crystal  space group  functional  remark  formation energy referenced to the Fm-3m phases of NaI and CsI [meV per atom]
Cs3NaI4  Pm-3m  MS2  doubtful: it includes the strain energy of another functional's geometry  78.77